When iridium diffusing by the vacancy mechanism in Ti<sub>5</sub>Si<sub>3</sub> (pentatitanium trisilicide) [P6<sub>3</sub>/mcm] (substituting for Ti, as a complex with a vacant Ti site) is calculated with r2SCAN meta-GGA, the magnetic moment of the iridium atom in the minimum-energy configuration is 0.01 μB, the defect-induced volume change upon relaxation, lowest-energy state is -12.7 Å³, the d<sub>min</sub>(Ir-Si) in the lowest-energy configuration is 2.50 Å and the d<sub>min</sub>(Ir-Ti) in the lowest-energy configuration is 2.60 Å.